Task: estimate the HSE06 result for NaLiN2O6 in R-3 (remark: doubtful: it includes the strain energy of another functional's geometry).
Answer: mixing energy relative to NaNO3 and LiNO3 in the R-3c structure 1.388 meV/atom